Calculated properties

1. GaN(0001) with 75% OH and 25% H₂O on the top-layer Ga sites, Si atom (in Cl5Si2; bonded to 3 Cl and Si) of the adsorbed product of the step O-H* + Si2Cl6 → O-Si(SiCl3)Cl2* + HCl (SiCl3 = trichlorosilyl), adsorbed at a surface density of 0.95 × 10¹⁴ per cm²: r2SCAN on r2SCAN+rVV10 geometries (remark: the slab has an unscreened polarization field; the surface is metastable, as it has a lower form; the product may have lower forms) Bader charge of Si (ground state) 2.17 e, Bader charge of Si (with the core hole, counting its charge) 1.38 e, adsorbate's gain of Bader electrons with the core hole (which overstates the charge transfer) 0.12
2. an In vacancy near the interface of pseudomorphic In0.5Ga0.5As on InP(001), 6.7 Å into the InP from interface 1, at a site bonded to 4 P, Fermi level at the VBM of In0.5Ga0.5As, against tetragonal In: HISS (remark: one site in one model; a hybrid's energy for a metal is a doubtful reference; not checked against measurements) formation energy (charge -2) 5.79 eV, formation energy (charge -3) 6.54 eV
3. C in Fd-3m, S on C's site next to interstitial H, charge 0, spin 1/2, about Cs symmetry, nucleus: S with 1 H at 1.28 Å and 4 C at 1.71 to 1.78 Å, part of the defect and with the most spin: DD-PBE0 on HSE06 geometries (remark: the isotropic part lacks core polarization) isotropic ³³S hyperfine coupling a 85.8 MHz, axial ³³S hyperfine coupling b (A∥ = a + 2b) 25.2 MHz
4. α-Al₂O₃, aluminum-site tungsten, neutral defect with 3 unpaired electrons: r2SCAN + T-matrix (remark: not checked against measurements; leaves out scattering by the defect's spin or reorientation) lowest resonant phonon-scattering frequency (sharp or broad, from the scattering phase shifts) 4.0 THz
5. IrSi in Pnma, MnP-type structure, axes b < a < c, in shear on (100) along [010], other stresses relaxed: r2SCAN meta-GGA stiffness of the softest long-wavelength acoustic wave (at 12.2% shear strain) 9.3 GPa
6. missing O atom near the interface of amorphous La₂O₃ with amorphous SiO₂, 3.1 Å deep in amorphous La₂O₃ measured from interface 1, site bonded to 4 La atoms, Fermi level at its own VBM, O₂ molecules as reservoir: r2SCAN meta-GGA (remark: one site in one model; a charge may be bound only by the small cell; not checked against measurements) formation energy (charge -1) 9.58 eV
7. a Si dangling bond (backed by two O and one Si) near the interface of SiO2 on Si(001) (model 2), 0.9 Å into the amorphous SiO2 from interface 1, total charge 0, reaction: Si-H + H2S → Si-SH + H2: r2SCAN meta-GGA (remark: one path at one site in one model; not checked against measurements) energy of the initial state relative to the neutral passivated site alone and H2S in the gas -0.03 eV, energy of the transition state relative to the neutral passivated site alone and H2S in the gas 1.64 eV, energy of the final state relative to the neutral passivated site alone and H2S in the gas 0.34 eV
8. wurtzite AlN in P63mc, Ga on Al's site next to a vacancy of N, charge -2, spin 1/2, about Cs symmetry, nucleus: N with 4 Al at 1.86 to 1.94 Å, 3.55 Å from the atom with the most spin, mean of 2 alike: HSE06 hybrid DFT isotropic ¹⁴N hyperfine coupling a 26.3 MHz, axial ¹⁴N hyperfine coupling b (A∥ = a + 2b) 2.29 MHz, quadrupole coupling eQVzz/h of ¹⁴N -0.21 MHz, field-gradient asymmetry η 0.86, net spin on the atom (in its Voronoi cell) 0.055 electrons, net s spin on the atom (in its PAW sphere) 0.009 electrons
9. 5-atom Re nanocluster on adsorbate-free beta-Si₃N₄(0001), most stable structure located, not reacted with the substrate: DFT (PBEsol) (remark: the same calculation in r2SCAN+rVV10 missed its lab check; the surface is metastable, as it has a lower form; the flat form isn't level) binding energy per atom against isolated adatoms (positive if bound) 0.57 eV, energy per atom relative to the bulk metal 1.88 eV, binding energy per atom against free atoms (positive if bound) 6.91 eV
10. 4H-SiC in P63mc, B on Si's site next to Cl on C's site, 4H polytype, charge -1, spin 1/2, on the hexagonal site of C and the quasi-cubic site of Si, about C1 symmetry, nucleus: Si with 3 C at 1.83 to 1.84 Å and 1 Cl at 2.44 Å, with the most spin: r2SCAN on HSE06 geometries net spin on the atom (in its Voronoi cell) 0.305 electrons
11. bare Ag(111), ordered monolayer of the phosphonic acid C2H7O3P (R-PO(OH)2 → RPO3H* + ½ H2, R = ethyl), 3.97 molecules per nm², 2 per cell: r2SCAN+rVV10 on rev-vdW-DF2 geometries (remark: this kind of calculation missed its lab check; such changes were mostly too negative) change in work function on coating -0.59 eV
12. amorphous InZnO_x (In/Zn = 1/5), O atom (neighbours Zn at 1.96 Å (which has 4 O), Zn at 2.03 Å (4 O), Zn at 2.03 Å (4 O), In at 2.16 Å (5 O)), no defects, quench no. 6, restructured to lower energy, spectral broadening 1 eV, energy calibration based on the experimental peak position of ZnO: r2SCAN with half a core hole (remark: such values missed their lab check; a learned potential made the glass) onset of the O K-edge absorption (where the cross-section reaches 0.25 Mb) 531.68 eV, centroid of the O K-edge absorption (over 528 to 548 eV) 538.85 eV, peak energy of the O K-edge absorption (1st of 5 peaks) 533.8 eV, peak energy of the O K-edge absorption (2nd of 5 peaks) 536.3 eV, peak energy of the O K-edge absorption (3rd of 5 peaks) 539.1 eV, peak energy of the O K-edge absorption (4th of 5 peaks) 543.1 eV
13. amorphous Al2O3 on amorphous InGaZn4O7, Zn atom (bonded to 1 N at 1.88 Å and 2 O at 1.96 to 2.11 Å; bonded to the added N; 2.8 Å into the amorphous InGaZn4O7 from the interface) at an O vacancy with added N (charge -1; 2.1 Å into the amorphous InGaZn4O7 from the interface) in a stack: PBEsol ΔSCF on HSE06 geometries (remark: atoms' shifts narrowly missed their lab check; one small model of the interface) core-level Zn 2p binding-energy shift (relative to the same atom without the defect) -0.72 eV, initial-state part of the Zn 2p shift (relative to the same atom without the defect) -0.39 eV, final-state (screening) part of the Zn 2p shift (relative to the same atom without the defect) -0.33 eV
14. amorphous GaZnO_x (Ga/Zn = 5/1), Ga atom (bonded to 4 O; 3.78 Å from the defect) at interstitial H (charge -1; as H on metal; nearest metals Ga at 1.6 Å, Ga at 2.3 Å, Ga at 2.8 Å, Ga at 2.9 Å and Zn at 3.0 Å): r2SCAN meta-GGA (remark: such values missed their lab check; a learned potential made the glass; usually not the lowest form at this charge) quadrupole coupling C_Q of ⁷¹Ga -17.4 MHz, field-gradient asymmetry η 0.79
15. Mo(110)/w-Al₀.₆₇Sc₀.₃₃N(0001)/Mo(110) capacitor in short circuit, 8 cation planes thick, ordered alloy with zigzag chains of the rarer cation, bcc Mo strained to fit the film, single domain, with Ti in place of the metal of the electrode's first plane at its top interface, polarized away from the top interface: TASK on r2SCAN+rVV10 geometries (remark: the same calculation in HSE06 missed its lab check) electron barrier (interface that the polarization points away from) 0.68 eV, electron barrier (interface that the polarization points toward) 1.83 eV, hole barrier (interface that the polarization points away from) 3.33 eV, hole barrier (interface that the polarization points toward) 2.19 eV
16. aqueous reaction C6H5F3Si (SMILES F[Si](F)(F)c1ccccc1) + H2O → SiF3(OH) + C6H6 (SMILES c1ccccc1), purely implicit solvation in pure water, undissociated molecules at 1 M: LC-ωPBE-D3(BJ)/SMD//B3LYP-D4 (remark: checked against only a few measurements) Gibbs energy of reaction at 25 °C -95.0 kJ/mol
17. conversion of adsorbed Mo(NH)I₂ to adsorbed Mo(HI)NI on Mo/N-terminated β-Mo₂N(001): harmonic transition-state theory on r2SCAN+rVV10//rev-vdW-DF2 (remark: the same calculation in rev-vdW-DF2 missed its lab check on barriers; the path's real top is probably higher; only an estimate, as no saddle converged) log10 of the backward rate constant in s⁻¹ (300 °C) 12.8
18. amorphous Ga-Zn oxide (Ga:Zn = 2:1), O atom (bonded to 2 Ga and 1 Zn at 1.81 to 2.02 Å), defect-free, quenched sample 3: r2SCAN meta-GGA (remark: such values missed their lab check; a learned potential made the glass) quadrupole coupling C_Q of ¹⁷O 5.13 MHz, field-gradient asymmetry η 0.21
19. monoclinic (P21/c) ZrO2 with Lu on 6.25% of the cation sites and compensating vacancies on 1.56% of the O sites, clamped to the polar phase's (111) plane at +2% biaxial strain, in its own lowest orientation, one quasi-random Zr30Lu2O63 cell: HSE06 on r2SCAN+rVV10 geometries (remark: not checked against measurements) energy relative to the polar Pca21 film -9.6 meV per formula unit
20. amorphous GaZnO_x (Ga/Zn = 1/2), O atom (bonded to 3 Ga; 3.80 Å from the defect) at an O vacancy holding one H (charge +1; as H on metal; the missing O was bonded to 2 Ga and 1 Zn; nearest metals Ga at 2.1 Å, Zn at 2.3 Å, Ga at 2.4 Å, Ga at 3.0 Å and Zn at 3.2 Å): LAK on r2SCAN geometries (remark: such values missed their lab check; a learned potential made the glass; includes a lasting rearrangement of the glass) quadrupole coupling C_Q of ¹⁷O 4.10 MHz
21. amorphous In-Ga oxide (In:Ga = 1:5), Ga atom (bonded to 4 O; 3.14 Å from the defect) at an O vacancy (charge +2; the missing O was bonded to 4 Ga; nearest metals Ga at 2.2 Å, Ga at 2.3 Å, Ga at 3.1 Å, Ga at 3.1 Å and Ga at 3.1 Å): HSE06 on r2SCAN geometries (remark: such values missed their lab check; a learned potential made the glass; includes a lasting rearrangement of the glass) quadrupole coupling C_Q of ⁷¹Ga 32.2 MHz
22. c-In₂O₃, defect pair of indium-site zinc and a hydrogen interstitial defect, indium site having 6 oxygen neighbours, mean distance 2.19 Å, excess of spin-up over spin-down worth 1 μB at charge +1 and 0 μB at charge 0, charge 0 relaxed to a metastable form: DD-r2SCAN + one-dimensional multiphonon theory with HSE06 coupling (remark: the carrier changes its orbital on the way; the host also self-traps holes; from an extrapolated curve; such values missed their lab check badly, and real capture can be far faster) direct multiphonon capture cross-section at 300 K (hole capture at charge 0) 4.8e-15 cm²
23. S-decorated O vacancy near the interface of amorphous SiO₂ on amorphous InGaZnO₄, 1.3 Å from interface 1 on the amorphous InGaZnO₄ side: HISS (remark: one site in one model; a lower structure may be missing; the passivant doesn't stay bonded at the defect; includes a wider rearrangement of the stack; an unsure charge correction; its depth differs with its charge; not checked against measurements) passivation reaction energy (negative if exothermic) exchanging atoms with orthorhombic S8 (Fermi level at mid-gap of amorphous InGaZnO4) -3.01 eV, passivation reaction energy (negative if exothermic) from H2S, releasing H2 (Fermi level at mid-gap of amorphous InGaZnO4) -2.51 eV
24. interstitial hydrogen near the interfaces of a ZrO₂/SiO₂ bilayer dielectric on Si(001), d = 0.7 Å into a-SiO₂ from the first SiO₂/ZrO₂ interface (interface 2), 1×O in the +1 state, 1×Zr in the -1 state: HSE06 hybrid DFT (remark: one site in one model; one charge is only metastable; the H stays a proton, with its electrons on the stack's own atoms; its depth differs with its charge; this method missed its lab check) transition level above valence band of Si (0/-1) -1.34 eV, transition level below conduction band of Si (0/-1) 2.47 eV, transition level above valence band of amorphous SiO2 (0/-1) 2.18 eV, transition level below conduction band of amorphous SiO2 (0/-1) 5.29 eV, transition level above valence band of amorphous ZrO2 (0/-1) 1.75 eV, transition level below conduction band of amorphous ZrO2 (0/-1) 3.31 eV
25. product complex of the gas-phase abstraction Ru(cod)(CO)3 + O → Ru(cyclo[CH2CH2CHCHCH2CHCHCH])(CO)3 + OH, triplet; cod: 1,5-cyclooctadiene: PW6B95-D3(BJ)//ωB97X-D3(BJ) (remark: not checked against measurements) enthalpy at 298 K relative to the separated reactants -217.1 kJ/mol
26. wurtzite AlN with Mg on 8.33% of the cation sites and Zr on 8.33% of the cation sites, (0001) film at -3% biaxial strain, one quasi-random Al40Mg4Zr4N48 cell, uniform polarization reversal through the layered hexagonal structure: DFT-LDA (remark: not checked against measurements) switching barrier 533.8 meV per formula unit, energy of the reversed state relative to the start, with the dopants left in place 6.8 meV per formula unit, spontaneous polarization (half the charge switched along c) 141.8 μC/cm²
27. surface dissociation step H₂(ad) → 2 H(ad) on iridium(111) with a pre-existing chlorine coverage of 7.8 atoms per nm², slab cell with a surface area of 1.03 nm²: RPBE//rev-vdW-DF2 (remark: not checked against measurements; the search may have missed a lower arrangement of the layer) reaction energy (each species adsorbed separately) -0.11 eV
28. GeS₂ in non-crystalline form, one Ne atom, bottleneck geometry for a single cell: centre to nearest atom of the empty glass 2.5 Å, shortest guest–glass separation Ne···S 2.80 Å: r2SCAN+rVV10 (remark: not checked against measurements; a learned potential made the glass; the top is approximate, as no saddle converged) barrier to permeation (highest point of the easiest path through the glass, relative to the free gas) 0.31 eV, barrier to diffusion (highest point of the easiest path through the glass, relative to the lowest site) 0.44 eV, zero-point correction to the barrier to permeation 0.02 eV
29. α-cristobalite SiO2(101) with 2.4 OSiMe3 and 2.4 OH per nm², C atom (in a molecule with no bond to the surface; bonded to 2 H, C and P) of intact adsorbed BuPO3H2, coverage 0.61 per nm²: r2SCAN ΔSCF on r2SCAN+rVV10 geometries (remark: not checked against measurements; one of several forms of this termination) core-level C 1s binding-energy shift (relative to C bonded to 2 H, C and P in gaseous BuPO3H2) -0.89 eV, initial-state part of the C 1s shift (relative to C bonded to 2 H, C and P in gaseous BuPO3H2) -0.13 eV, final-state (screening) part of the C 1s shift (relative to C bonded to 2 H, C and P in gaseous BuPO3H2) -0.76 eV
30. tetragonal Al₃Os₂ in I4/mmm, freestanding NW (wire axis ∥ [110], D = 0.77 nm), Al₉Os₆ per period, 15 atoms in total: RPBE on rescaled r2SCAN geometries (remark: this method missed its lab check on elements' work functions) work function 4.31 eV
31. Si-O bond-breaking step in wet etching of SiO₂ (modeled by the Si(OSiH₃)F₂-OSiH₃ cluster) by liquid water, in neat water with 4 additional explicit waters, associative route: LC-ωPBE-D3(BJ)/SMD//B3LYP-D4 (remark: this method missed its lab check) Gibbs energy of the third intermediate relative to the separated reactants (adduct, 25 °C) 45.8 kJ/mol, Gibbs energy of the fourth transition state relative to the separated reactants (Si-O breaks, 25 °C) 50.2 kJ/mol, Gibbs energy of the product complex relative to the separated reactants (25 °C) 35.6 kJ/mol
32. MgO, defect pair of magnesium-site gallium and magnesium-site scandium, charge +1, spin 1/2, about C2v symmetry, nucleus: Mg with 6 O at 2.02 to 2.15 Å, 4.38 Å from the atom with the most spin, mean of 2 alike: HSE06 hybrid DFT (remark: this charge is never the stable one; the isotropic part lacks core polarization) principal ²⁵Mg hyperfine value (smallest in size) -6.56 MHz, principal ²⁵Mg hyperfine value (middle in size) -6.56 MHz, principal ²⁵Mg hyperfine value (largest in size) -7.66 MHz